First-principles data

MS-B86bl predicts that AgF2 (space group Immm) (+1.5% biaxial strain in the (010) plane) has an electronic DOS in a window of about ±0.2 eV centered on the Fermi energy of 0.462 states/eV per atom and a ⟨vF⟩ of 2.467 10⁵ m/s. HSE06 predicts that Ag2CdSSnTe3 (space group Cm, monoclinic) (67% unlike-species pairs, Cm ordering) has a volume per atom of 31.5 Å³/atom.